According to r2SCAN+rVV10, KRh2As2 (#139) has a ρ_calc of 6.26 g/cm^3, a signed distance to the hull of all other phases (positive above) of -116 meV atom⁻¹, a cohesive energy Ec of 4.43 eV per atom and a density of states at the Fermi energy of 0.29 per eV per atom.
According to r2SCAN+U, NiFeO(PO4) (#15) has a ρ_calc of 4.29 g/cm^3.
At the DFT (r2SCAN) level, Mg3Ir3Ga2 (#115) shows a ρ_calc of 11.07 g/cm^3, a cohesive energy Ec of 4.45 eV per atom and a density of states at the Fermi energy of 0.27 per eV per atom.
At the r2SCAN+U level, Co3TiO6 (R3) shows a ρ_calc of 5.39 g/cm^3 and a signed distance to the hull of all other phases (positive above) of 144 meV atom⁻¹.
At the r2SCAN+rVV10 level, SnSbSe3 (#160) shows a ρ_calc of 6.01 g/cm^3, a signed distance to the hull of all other phases (positive above) of 49 meV atom⁻¹, a cohesive energy Ec of 3.20 eV per atom and a density of states at the Fermi energy of 0.57 per eV per atom.
At the r2SCAN+rVV10 level, lithium hexafluoroarsenate (#148) shows a ρ_calc of 3.70 g/cm^3, a signed distance to the hull of all other phases (positive above) of -141 meV atom⁻¹ and a cohesive energy Ec of 3.88 eV per atom.
According to DFT (PBE), Au2Se (#224) has a ρ_calc of 8.95 g/cm^3 and a cohesive energy Ec of 2.91 eV per atom.
According to DFT (r2SCAN), MoBO3 (#167) has a ρ_calc of 5.13 g/cm^3 and a cohesive energy Ec of 6.23 eV per atom.
According to DFT (r2SCAN), NaMnInS3 (#63) has a ρ_calc of 3.63 g/cm^3, a signed distance to the hull of all other phases (positive above) of 115 meV atom⁻¹ and a cohesive energy Ec of 3.59 eV per atom.
According to DFT (r2SCAN), RbZnScF6 (#216) has a ρ_calc of 3.81 g/cm^3, a signed distance to the hull of all other phases (positive above) of 33 meV atom⁻¹ and a cohesive energy Ec of 4.72 eV per atom.
At the DFT (r2SCAN) level, Ca2MnTaO6 (#11) shows a ρ_calc of 5.82 g/cm^3, a signed distance to the hull of all other phases (positive above) of 10 meV atom⁻¹ and a cohesive energy Ec of 6.27 eV per atom. Measurements on CaMn0.5Ta0.5O3 (alloy, orthorhombic perovskite, Pnma) find a density of 5.811 g/cm³ (X-ray density).
According to r2SCAN+U+rVV10, K2AgFeCl6 (#14) has a ρ_calc of 3.09 g/cm^3 and a signed distance to the hull of all other phases (positive above) of -21 meV atom⁻¹.
At the r2SCAN+rVV10 level, AgBi3Te4Br2 (C2/m) shows a ρ_calc of 7.00 g/cm^3 and a cohesive energy Ec of 2.73 eV per atom.
According to DFT (r2SCAN), La3Se4 (#220) (no spin) has a ρ_calc of 6.45 g/cm^3, a cohesive energy Ec of 5.43 eV per atom and a density of states at the Fermi energy of 0.97 per eV per atom.
According to DFT (r2SCAN), KCuTe (#129) has a ρ_calc of 4.69 g/cm^3 and a cohesive energy Ec of 2.96 eV per atom.
At the DFT (r2SCAN) level, Co2RhSn (#216) shows a ρ_calc of 10.08 g/cm^3, a signed distance to the hull of all other phases (positive above) of 204 meV atom⁻¹, a cohesive energy Ec of 4.58 eV per atom and a density of states at the Fermi energy of 0.75 per eV per atom.